Compound & System & Functional & Remark & Result \\
\hline
pristine C54 TiSi$_{2}$(001) & N atom (in C8H24N4Ta; bonded to 2 C and Ta; N-C 1.44 to 1.45 Å, N-Ta 2.03 Å) of reacted Ta(NMe2)5 (split into C8H24N4Ta (on Si and Ti) and C2H6N (on Ti)), surface coverage 0.64 nm⁻² & r2SCAN ΔSCF on r2SCAN+rVV10 geometries & not checked against measurements; the thin slab distorts; the surface is metastable, as it has a lower form; other products may be lower & core-level N 1s binding-energy shift (relative to N bonded to 2 C and Ta in gaseous Ta(NMe2)5, the mean over its unlike such atoms, after adding the adsorbate-free surface's work function) -1.03 eV; initial-state part of the N 1s shift (relative to N bonded to 2 C and Ta in gaseous Ta(NMe2)5, the mean over its unlike such atoms, after adding the adsorbate-free surface's work function) 0.77 eV; final-state (screening) part of the N 1s shift (relative to N bonded to 2 C and Ta in gaseous Ta(NMe2)5, the mean over its unlike such atoms, after adding the adsorbate-free surface's work function) -1.80 eV \\
the gas-phase reaction IrCl(CO)3 → Ir(CO)3 + Cl & - & a collision-limit estimate on ωB97M-V//PBE0-D3(BJ) with Lindemann falloff & not checked against measurements & log10 of an upper bound on the rate constant in s⁻¹ (300 °C, in 100 Pa of N2) -18.5 \\
the reaction Al(C2H5)2* + TiCpCl3* → Al(C2H5)2Cl* + TiCpCl2* on Al-terminated Al3Ti(110) & - & r2SCAN+rVV10//rev-vdW-DF2 & this method puts whole depositions too far uphill; may include the slab's own magnetism & reaction energy (each species adsorbed separately) -0.87 eV \\
monoclinic HfO$_{2}$ & iridium substitutional on hafnium, charge state -3 & DFT-r2SCAN & - & Bader charge of O (one atom 2.0 Å from the defect's centre, the lower in value of 2 sorts there) -1.25 e; Bader charge of O (one atom 2.0 Å from the defect's centre, the higher in value of 2 sorts there) -1.18 e; Bader charge of O (mean over 2 atoms 2.1 Å from the defect's centre) -1.23 e; Bader charge of Hf (one atom 2.7 Å from the defect's centre) 2.54 e; Bader charge of Hf (one atom 2.9 Å from the defect's centre) 2.59 e; Bader charge of O (mean over 2 atoms 3.1 Å from the defect's centre, the lower in value of 2 sorts there) -1.29 e \\